DFT results

Within MS-B86bl, Pd2Sn [Pnma] is found to have an electronic density of states near the Fermi level (within about 0.4 eV) of 0.345 states/eV per atom.

Within HSEsol, titanium tantalum niobium carbide (TiTa2NbC4) [P4mm] is found to have a calculated bandgap energy of 0.0 eV.

Within MS-B86bl, a (010) slab of Ge3SiC [Cm] (7.3 Å film) (remark: doubtful: it includes the strain energy of another functional's geometry) is found to have a surface formation energy of 1.0 J/m2.

Within MS-B86bl, Sc2GeTe [R3m] (remark: doubtful: it includes the strain energy of another functional's geometry) is found to have a ΔH_f of -1.0 eV per atom.

Within vdW-DF3-opt2, ScNi2B2C [I4/mmm] is found to have an electronic density of states near the Fermi level (within about 0.2 eV) of 0.531 states/eV per atom.

A substitutional Co impurity at the Rh site (site 4 of 4) in W-Rh-Zn compound W2Rh9Zn [P4/mmm] (11.1% Co) was studied in rMS-RPBEl, where its electronic density of states near the Fermi level (within about 0.4 eV) equals 0.757 states/eV per atom.

Within HISS, the (100) surface of BaCuPS4 [I-4] (10.1 Å film) is found to have a calculated bandgap energy of 3.9 eV.

Within HSE06, zinc vanadium oxide (Zn2VO4) [Fd-3m] is found to have a maximum site-projected spin moment of 1.112 Bohr magnetons.